## amorphous InGaZnO4, O atom (bonded to 2 In and 1 Zn; to 2 In, 1 Ga and 1 Zn without the defect; 2.53 Å from the defect) at an O vacancy (charge 0; the missing O was bonded to 1 In, 1 Ga and 2 Zn; nearest metals Ga at 1.7 Å, Zn at 1.8 Å, Zn at 2.3 Å, In at 2.4 Å and Zn at 3.2 Å)
DFT (r2SCAN) results
remark: not checked against measurements; a learned potential made the glass; with the core hole its sign may differ
initial-state O 1s core-level binding energy shift relative to the O average in the defect-free film: -0.09 eV
O 1s binding energy shift without final-state effects, relative to the same atom in the absence of the defect: -0.05 eV